Calculated properties

Task: estimate the PBEsol ΔSCF on r2SCAN+rVV10 geometries result for a surface C atom (bonded to 3 H, and to O of the adsorbate; 0.3 Å above the adsorbate-free surface's top heavy atom) beside reacted atomic O (turned into CH3O (with CH3 from the slab, on Si)) on low-cristobalite SiO2(101) with surface Si–CH3 species at an areal density of 4.9 nm⁻² (surface concentration Γ = 0.61 nm⁻²) (remark: its lab check passed, but had no case like this; other products may be lower).
Answer: binding energy Eb of the carbon 1s level with respect to the vacuum level of the surface without adsorbates (calibrated to one measured line) 291.50 eV